Calculated properties

Crystal & Symmetry & System & Functional & Result \\
\hline
AlAsO4 & Cmmm & (100) surface, 15.0 Å film & r²SCAN & nearest-neighbor distance averaged over all atoms 1.802 Å; z_max − z_min of the slab's atomic positions 14.43 Å; closest atom–atom distance 1.721 Å \\
TiFeCuAl & F-43m & - & EAM (force field) & incompressibility 92 GPa \\
CaLaPd₅As₂ & P4/mmm & neutral arsenic-on-palladium antisite (As_Pd) (12-fold site), supercell size: 36 atoms & r²SCAN & maximum host-atom displacement 0.624 Å \\
Sc₂IrCu & P4/mmm & - & HSEsol & mean density of states in a window of roughly ±0.4 eV centred on E_F 0.461 states/eV per atom \\
ordered Ge₀.₇₅Si₀.₂₅ & C2 & - & r²SCAN & lattice parameter along the a axis 8.328 Å; b lattice parameter 8.291 Å; c lattice constant 7.020 Å \\
H₃InNF₃ & Aem2 & - & SevenNet-l3i5 (machine-learned potential) & ΔH_f -1.53 eV per atom \\
Ca₄Pt₄Si₃Ge & R3 & - & LDA & mean density of states in a window of roughly ±0.4 eV centred on E_F 0.289 states/eV per atom \\
Ru3CoNi2 & Cm & (010) surface, 7.8 Å film & PBEsol & mean density of states in a window of roughly ±0.2 eV centred on E_F 1.387 states/eV per atom; spin polarization near the Fermi level 1.26 %; maximum local spin moment 1.590 Bohr magnetons \\
AgCd₂InSe₄ & I4̄2m & - & HISS+SOC & calculated largest eigenvalue gap in the neighborhood of the Fermi level 1.528 eV; calculated energy gap between occupied and unoccupied states 1.528 eV \\
Sc₂ZnAl₂ & P4/mbm & tin-on-aluminum substitution (Sn_Al), 1/16 substitution & PBEsol & substitution energy E_sub -0.28 eV \\
CaZrTeO₆ & P312 & nitrogen-on-oxygen substitution (N_O), 1/18 substitution & HSE06 & substitution energy E_sub 5.06 eV \\
Ga₄Al₂PSb₃As₂ & P1 & - & PBEsol & mixing energy relative to Ga₄Al₂PAs₅ and Ga₄Al₂PSb₅ in the R3 structure 16.94 meV/atom \\